Task: estimate the r2SCAN+rVV10 result for trigonal Pb3Te2Se (P-3m1).
Answer: magnetic moment 0.0 μB/atom

Task: estimate the Boltzmann equation in r2SCAN result for hexagonal Nd4NiSi3O13 (P63) (temperature: 300) (remark: without scattering by spins).
Answer: lattice thermal conductivity (κ_xx + κ_yy + κ_zz)/3 at 300 K (r2SCAN, BTE) 1.10 W/mK, 300 K lattice thermal conductivity (LTC) in the lowest-κ direction from r2SCAN Boltzmann transport calculations 1.10 W/mK and max/min LTC anisotropy at 300 K (DFT-r2SCAN + BTE) 1.03

Task: estimate the phonons alone in r2SCAN, at 300 K result for NbSiB (Cmcm) (spin-orbit: if heavy).
Answer: ρ_ph(300 K) from r2SCAN with any SOC correction 9.56 uOhm cm and r2SCAN electron mean free path at 300 K, including any spin-orbit correction 27.3 nm

Q: What does r2SCAN give for tetragonal Sr2AgInP2H2 (P-4m2)?
A: The enthalpy of formation is -0.7 eV per atom.

Task: estimate the r2SCAN result for rhombohedral Li3Mo2N4 (R-3m).
Answer: mass density 5.45 g/cm³, cohesive energy 4.66 eV per atom and DOS(E_F) 0.20 per eV per atom

Q: What does r2SCAN+rVV10 give for the (010) surface of InAs2Se6 (C2/c)?
A: The γ_surf is 0.2 J m⁻².

Task: estimate the HSE06 result for CuCdPtTiO6 (P2221).
Answer: calculated bandgap 2.5 eV

Task: estimate the r2SCAN result for Re4Al7Ge (P3212).
Answer: mass density 9.75 g/cm³, energy relative to competing phases 32 meV/atom, cohesive energy 5.24 eV per atom and DOS(E_F) 0.68 per eV per atom

Q: What does r2SCAN with the coupling to phonons give for rhombohedral Zr3TiN4 (R-3m)?
A: The r2SCAN electronic specific heat coefficient γ, including any spin-orbit correction is 11.92 mJ/(mol K²).

Q: What does r2SCAN give for hexagonal Ta2CN (P63/mmc)?
A: The mass density is 14.75 g/cm³, the energy relative to competing phases is 68 meV/atom, the cohesive energy is 8.03 eV per atom and the DOS(E_F) is 0.39 per eV per atom.

Task: estimate the r2SCAN result for hexagonal TiMoN2 (P63/mmc).
Answer: bulk modulus B_0 323 GPa

Task: estimate the HSE06, without spin-orbit coupling result for Na2MgH4 (I4/mmm) (wavelength: 248, thickness: 2000, diameter: 50, bias: 3, gap: HSE06, bands: semilocal).
Answer: calculated photodiode band gap 4.53 eV